Task: estimate the DD-RSH-CAM result for the sodium interstitial in alpha-germanium monotelluride in #160.
Answer: shortest Na–Te separation, defect charge +1 2.84 angstrom